DFT results

DFT-HSE06 run on rhombohedral nickel palladium sulfide Ni7PdS16 (R-3) finished: calculated bandgap energy = 1.30 eV
DFT-HSE06 run on tetragonal ordered Mg0.5Hg0.25Zn0.25Se (I-42m), neutral Se monovacancy finished: change in net spin moment caused by a single vacancy = 0.00 μB
DFT-r2SCAN run on triclinic Al8In3Sb12As (P1), (101) surface plane finished: surface energy = 0.46 J m-2
DFT-r2SCAN run on ZnTi15N16 (Im-3m) finished: bulk modulus B0 = 290 GPa
DFT-r2SCAN run on tetragonal thorium manganese germanide ThMn2Ge2 (I4/mmm), (104) surface plane finished: surface energy = 1.36 J m-2
DFT-r2SCAN run on monoclinic yttrium mercury cadmium oxide YHg8Cd7O16 (C2/m), (130) surface plane finished: surface energy = 0.50 J m-2
DFT-r2SCAN run on triclinic Hf7SiO16 (P1), (110) surface plane finished: surface energy = 1.41 J m-2
DFT-r2SCAN run on CaCu2Al (P63/mmc) finished: calculated bandgap energy = 0.00 eV
r2SCAN+rVV10 run on orthorhombic Sc4As3S (Cmmm) finished: ΔHf = -1.77 eV per atom
r2SCAN+U run on monoclinic NiTeO4 (P21/c), neutral Ni monovacancy, Ni-rich limit finished: formation energy = 5.98 eV
DFT-r2SCAN run on orthorhombic barium copper silicide Ba4Cu2Si21 (Ama2) finished: ΔHf = -0.24 eV per atom
DFT-r2SCAN run on orthorhombic Ca3Mg4Au4 intermetallic (Immm) finished: V/N = 22.9 Å³/atom
DFT-r2SCAN run on orthorhombic BaAu3In3 intermetallic (Pmmn), (120) surface plane finished: vacuum work function = 3.64 eV
DFT-r2SCAN run on monoclinic zirconium tin oxide ZrSnO4 (P2/c) (remark: without LO-TO splitting) finished: highest optical phonon frequency at Γ = 749 cm^-1
DFT-r2SCAN run on orthorhombic Zr3C2N (Immm), (103) surface plane finished: surface energy = 1.62 J m-2
DFT-r2SCAN run on ScTi3N4 (Cmmm), dilute As solute finished: arsenic heat of solution = 2.59 eV, dissolution energy of arsenic at saturation = 4.07 eV, As solute misfit volume ΔV = 15.4 Å3
DFT-r2SCAN run on orthorhombic yttrium cobalt carbide Y2CoC (Immm) finished: ΔHf = -0.30 eV per atom
r2SCAN+rVV10 run on cubic ordered Ge0.875Si0.125 (P-43m) finished: V/N = 22.2 Å³/atom
r2SCAN+rVV10 run on orthorhombic Sc6SbS4 (Cmcm) finished: V/N = 19.2 Å³/atom
DFT-r2SCAN run on tetragonal calcium neodymium nickel phosphide CaNdNi4P4 (P4/mmm) finished: crystal density = 6.25 g/cm3, energy above the convex hull of competing phases = -1 meV per atom, Fermi-level density of states = 0.35 per eV per atom
QSGW with the vertex run on orthorhombic CdSiN2 (Pna21) finished: quasiparticle band gap from QSGW including vertex corrections = 3.47 eV, minimum vertical gap Eg,dir at the vertex-corrected QSGW level = 4.06 eV
r2SCAN+U run on Mg7Sn(CO3)8 (R-3), no spin finished: ΔHf = -2.17 eV per atom
DFT-r2SCAN run on tetragonal HfMo2Al4 intermetallic (I4/mmm) finished: majority-minus-minority spin polarisation of the current = 0.00 %, minimum plasma frequency over all directions = 3.18 eV, largest principal value of the plasma frequency tensor = 3.50 eV, resistivity–mean free path product = 20.5 10⁻¹⁶ Ω m², resistivity × electron MFP, best axis = 19.1 10⁻¹⁶ Ω m², ρλ along the worst axis = 21.3 10⁻¹⁶ Ω m²
DFT-r2SCAN run on Zn2GeS4 (I-42m) finished: crystal density = 3.70 g/cm3, energy above the convex hull of competing phases = 7 meV per atom, cohesive energy = 3.37 eV per atom
DFT-r2SCAN run on orthorhombic lithium hafnium silicide LiHf24Si15 (Imm2), (011) surface plane finished: surface energy = 2.04 J m-2
DFT-r2SCAN run on orthorhombic Ti3Cu4Ga4 intermetallic (Immm) finished: modulus of rigidity (G) = 78 GPa, elastic modulus = 196 GPa
DFT-r2SCAN run on hexagonal Dy3Al intermetallic (P63/mmc) finished: modulus of rigidity (G) = 33 GPa, elastic modulus = 82 GPa
the study of a defect (r2SCAN, against HSE06's band edges, with one trapped carrier's self-interaction removed) run on Zn2Ti3O8 (P4332), In on Ti's site finished: ΔHf of the defect at EF = E_VBM + Eg/2 in its most favorable growth limit = 1.25 eV, ΔHf of the defect at EF = E_VBM + Eg/2 on its energetically preferred site, in its most favorable growth limit = 1.25 eV
DFT-r2SCAN run on monoclinic beryllium hafnium nitride BeHf6N4 (C2/m) finished: magnetic moment = 0.00 μB/atom
DFT-r2SCAN run on monoclinic molybdenum carbide Mo5C2 (C2/c), Ni at an interstitial site finished: binding energy Eb of one inserted Ni atom = -2.71 eV, ΔV_rel(Ni_i) = 12.1 Å3, difference in total cell magnetic moment (with minus without one interstitial Ni atom) = 0.00 μB
DFT-HSE06 run on KNbO3 (Amm2) finished: calculated lowest direct bandgap = 4.57 eV, calculated energy gap including spin-orbit interaction = 3.61 eV, crystal density = 4.61 g/cm3, energy above the convex hull of competing phases = -54 meV per atom; vs experiment: density = 4.621 g/cm³ (orthorhombic, single crystal)
DFT-r2SCAN run on CsCl-type CoHf, (110) surface plane finished: O adsorption energy (r2SCAN) = -2.84 eV, C adsorption energy (r2SCAN) = 0.59 eV, r2SCAN adsorption energy of C relative to that of O = 3.433 eV